DFT results

* Cs2Zn2S3 in C2/m: r2SCAN+rVV10 hole effective mass along b 0.58 m₀, hole effective mass m_h* at 15° from the (001) normal 5.2 m₀